Simulation summary

1. biaxially strained H-covered Si(001)-(2×1), ε = −1.5%, reaction H* + H* → H2(g) (recombinative desorption) at neighbouring atoms of two dimers in one row (Si-H and Si-H), periodic surface cell, 2.29 nm²: transition-state theory on rev-vdW-DF2//r²SCAN+rVV10 (remark: r2SCAN+rVV10 missed its lab check on barriers) log10 of the rate constant of crossing the barrier in s⁻¹ (400 °C) -1.2, log10 of the rate constant of crossing the barrier in s⁻¹ (600 °C) 2.4, log10 of the rate constant of crossing the barrier in s⁻¹ (800 °C) 4.6, log10 of the rate constant of crossing the barrier in s⁻¹ (1000 °C) 6.1
2. otherwise hydrogen-covered Si₀.₅Ge₀.₅(001)-(2×1) surface, reaction Si2H6(g) → SiH3* + SiH3* (dissociative adsorption) at the two atoms of one dimer (bare Si and bare Si), periodic surface cell, 2.46 nm²: transition-state theory on HSE06-D3(BJ)//r²SCAN+rVV10 (remark: r2SCAN+rVV10 missed its lab check on barriers; one random arrangement of the alloy) log10 of the rate constant of crossing the barrier in s⁻¹ (from the adsorbed state, 800 °C) 10.2, log10 of the rate constant of crossing the barrier in s⁻¹ (from the adsorbed state, 1000 °C) 10.5
3. silanol-terminated SiO₂(101) in the α-cristobalite structure, αOH = 4.9 OH/nm² (single silanols only), reaction O-SiMe2(NMe2)* + NH2 → O-SiMe(NMe2)(CH2)* + NH3 (hydrogen abstraction by a radical; following O-H* + SiMe2(NMe2)2 → O-SiMe2(NMe2)* + HNMe2; the grafted Si is bonded to one O of the surface), periodic surface cell, 1.63 nm²: transition-state theory on r²SCAN+rVV10 (remark: not checked against measurements; depends on whether the radical takes a hydrogen bond) log10 of the rate constant of crossing the barrier in s⁻¹ (from the adsorbed state, 300 °C) 9.6
4. 4H-polytype SiC, (0001) surface with bilayer steps, remaining dangling bonds terminated by H, reaction NH3(g) → NH2* + H* (dissociative adsorption; NH2 goes to the Si atom and H to the C atom) at an atom of a step's edge and a top atom bonded to it (bare C and bare Si), periodic surface cell, 2.62 nm²: transition-state theory on HSE06-D3(BJ)//r²SCAN+rVV10 (remark: r2SCAN+rVV10 missed its lab check on barriers) log10 of the rate constant of crossing the barrier in s⁻¹ (from the adsorbed state, 1100 °C) 10.6, log10 of the rate constant of crossing the barrier in s⁻¹ (from the adsorbed state, 1350 °C) 10.9, log10 of the rate constant of crossing the barrier in s⁻¹ (from the adsorbed state, 1600 °C) 11.2
5. NH₂/NH-terminated β-Si₃N₄(0001) (6.0 NH₂/nm², 6.0 NH/nm²), etch step (*N)2(*NH)SiH + HF(g) + H2O(g) → (*N)2(*NH)SiF + H2(g) + H2O(g) (HF replacing H, with H2O as the proton's relay), supercell cross-section 1.50 nm²: transition-state theory on RPBE//r²SCAN+rVV10 (remark: r2SCAN+rVV10 missed its lab check on barriers; a higher saddle may lie on the way) log10 of the rate constant of crossing the barrier in s⁻¹ (from the adsorbed state, 25 °C) -19.3, log10 of the rate constant of crossing the barrier in s⁻¹ (from the adsorbed state, 250 °C) -5.6, log10 of the rate constant of crossing the barrier in s⁻¹ (from the adsorbed state, 600 °C) 1.7